First-principles data

1. Ru/h-BN free-standing monolayer with a pentagon-heptagon grain boundary, tilt angle 21.8°, homoelemental N-N bonds (one Ru atom): r2SCAN+rVV10 (remark: not checked against measurements; the highest hop lies on one face, not in the crossing) E_a for penetration of the sheet from above, from the landing site 1.02 eV, energy barrier for penetration through the sheet from below, measured from the landing site 2.04 eV
2. one Mo atom on a free-standing octahedral (1T) SnS2 monolayer missing one S atom from its upper face: RPBE on r2SCAN+rVV10 geometries (remark: not checked against measurements; from below, a trap on the path costs more to leave; the highest hop lies on one face, not in the crossing) E_a for penetration of the sheet from above, from the landing site 1.35 eV, energy barrier for penetration through the sheet from below, measured from the landing site 1.73 eV
3. one Cs atom on free-standing monolayer h-BN with a four-atom hole (one N and its three neighbours): r2SCAN+rVV10 (remark: not checked against measurements; leaving the opening costs more) through-plane migration barrier across the sheet from the landing site 1.26 eV
4. single Pt atom on Se-deficient freestanding monolayer 1H-WSe2, two neighbouring Se atoms removed from the top surface: HSE06+rVV10 on r2SCAN+rVV10 geometries (remark: not checked against measurements; the path crosses beside the opening) E_a for penetration of the sheet from above, from the landing site 4.63 eV, energy barrier for penetration through the sheet from below, measured from the landing site 1.33 eV
5. one W atom on free-standing monolayer 1H-MoS2 with O in place of both S atoms of one column: rev-vdW-DF2 on r2SCAN+rVV10 geometries (remark: not checked against measurements) through-plane migration barrier across the sheet from the landing site 3.55 eV
6. one indium atom on a free-standing, defect-free graphene sheet: HSE06+rVV10 on r2SCAN+rVV10 geometries (remark: not checked against measurements) through-plane migration barrier across the sheet from the landing site 12.29 eV
7. one vanadium atom on an unsupported, defect-free monolayer of 1T-HfS2: RPBE on r2SCAN+rVV10 geometries (remark: not checked against measurements; the saddle is unconfirmed; an electronic state is unsure; assumes that the spin changes freely) through-plane migration barrier across the sheet from the landing site 2.56 eV
8. lone magnesium adatom on suspended monolayer 1H-WSe2 with a tungsten monovacancy: r2SCAN+rVV10 (remark: not checked against measurements; the atom falls into the opening, which then holds it; leaving the opening costs more) E_a for penetration of the sheet from above, from the landing site 0.00 eV, energy barrier for penetration through the sheet from below, measured from the landing site 0.00 eV
9. one Pd atom on free-standing monolayer h-BN with a 21.8° tilt boundary of pentagons and heptagons, with B-B bonds: HSE06+rVV10 on r2SCAN+rVV10 geometries (remark: not checked against measurements) E_a for penetration of the sheet from above, from the landing site 4.00 eV, energy barrier for penetration through the sheet from below, measured from the landing site 3.87 eV
10. one Fe atom on a perfect InSe monolayer without a substrate: r2SCAN+rVV10 (remark: not checked against measurements; may not be converged; a trap on the path costs more to leave; assumes that the spin changes freely) through-plane migration barrier across the sheet from the landing site 0.33 eV
11. one Na atom on free-standing monolayer h-BN with a single B vacancy, at 6% biaxial tension: HSE06+rVV10 on r2SCAN+rVV10 geometries (remark: not checked against measurements; leaving the opening costs more) through-plane migration barrier across the sheet from the landing site 1.51 eV
12. lone tantalum atom on a free-standing one-layer InSe membrane with one missing Se atom in the top face: r2SCAN+rVV10 (remark: not checked against measurements; may not be converged; a trap on the path costs more to leave; from below, a trap on the path costs more to leave) E_a for penetration of the sheet from above, from the landing site 0.51 eV, energy barrier for penetration through the sheet from below, measured from the landing site 0.55 eV
13. one Pd atom on a free-standing 1H-MoSe2 sheet with an O impurity on one Se site of the upper surface: r2SCAN+rVV10 (remark: not checked against measurements) E_a for penetration of the sheet from above, from the landing site 3.06 eV, energy barrier for penetration through the sheet from below, measured from the landing site 3.29 eV
14. one rhodium atom on an unsupported, defect-free monolayer of 1T-SnS2: RPBE on r2SCAN+rVV10 geometries (remark: not checked against measurements) through-plane migration barrier across the sheet from the landing site 2.04 eV
15. one Ir adatom on free-standing monolayer 1H-MoS2 with a 21.8° pentagon-heptagon tilt boundary containing Mo-Mo bonds: RPBE on r2SCAN+rVV10 geometries (remark: not checked against measurements; assumes that the spin changes freely; leaving the opening costs more) through-plane migration barrier across the sheet from the landing site 1.10 eV, cross-layer diffusion barrier from the global-minimum site 1.16 eV
16. one Mo atom on free-standing pristine monolayer 1H-NbS2: RPBE on rev-vdW-DF2 geometries (remark: not checked against measurements) through-plane migration barrier across the sheet from the landing site 1.90 eV, cross-layer diffusion barrier from the global-minimum site 2.08 eV
17. one Sr atom on a free-standing pristine WS2 monolayer with the trigonal prismatic 1H structure: RPBE on r2SCAN+rVV10 geometries (remark: not checked against measurements; assumes that the spin changes freely) through-plane migration barrier across the sheet from the landing site 7.47 eV
18. single Ti atom on freestanding 1T-TiS2 monolayer with two S vacancies at nearest sites on opposite faces: rev-vdW-DF2 on r2SCAN+rVV10 geometries (remark: not checked against measurements; the empty opening is metastable; a trap on the path costs more to leave) through-plane migration barrier across the sheet from the landing site 0.62 eV
19. single Au atom on suspended single-layer 1H-MoTe2 with one V_Te in the top face: RPBE on r2SCAN+rVV10 geometries (remark: not checked against measurements; from below, a trap on the path costs more to leave) E_a for penetration of the sheet from above, from the landing site 3.66 eV, energy barrier for penetration through the sheet from below, measured from the landing site 1.79 eV
20. one Ag atom on free-standing monolayer h-BN with a four-atom hole (one B and its three neighbours): HSE06+rVV10 on r2SCAN+rVV10 geometries (remark: not checked against measurements; leaving the opening costs more) through-plane migration barrier across the sheet from the landing site 0.03 eV, cross-layer diffusion barrier from the global-minimum site 0.08 eV
21. one Cs atom on a free-standing pristine WSe2 monolayer with the trigonal prismatic 1H structure: HSE06+rVV10 on r2SCAN+rVV10 geometries (remark: not checked against measurements) through-plane migration barrier across the sheet from the landing site 11.06 eV
22. one Co atom on free-standing monolayer 1T-ZrS2 with one S vacancy in the upper face: HSE06+rVV10 on r2SCAN+rVV10 geometries (remark: not checked against measurements; assumes that the spin changes freely) E_a for penetration of the sheet from above, from the landing site 1.51 eV, energy barrier for penetration through the sheet from below, measured from the landing site 1.79 eV
23. single K atom on freestanding 1H-phase WSe2 monolayer with two Se vacancies on opposite faces at nearest sites: rev-vdW-DF2 on r2SCAN+rVV10 geometries (remark: not checked against measurements; the top is a crossing of two electronic states; the highest hop lies on one face, not in the crossing) through-plane migration barrier across the sheet from the landing site 6.36 eV
24. single Ga atom on freestanding 1T-HfS2 monolayer with two S vacancies at nearest sites on opposite faces: rev-vdW-DF2 on r2SCAN+rVV10 geometries (remark: not checked against measurements; may not be converged; assumes that the spin changes freely) through-plane migration barrier across the sheet from the landing site 0.60 eV